{"formula": "Ge₅S₂Se₂Te", "sg": "R3̄m", "xc": "GGA-PBEsol", "volume [Å³/atom]": 21.3}
{"formula": "SnGeS₃Se", "sg": "P1", "case": "under biaxial strain of +3% in the (001) plane", "xc": "r2SCAN meta-GGA", "volume [Å³/atom]": 28.2}
{"formula": "NbMo5N6", "sg": "C2/m", "case": "-3% uniaxial strain along [001]", "xc": "PET-OMat-S (machine-learned potential)", "volume [Å³/atom]": 10.1}
{"formula": "TiNbHf₂O₈", "sg": "P4̄m2", "xc": "MACE-MPA-0 (machine-learned potential)", "volume [Å³/atom]": 10.9}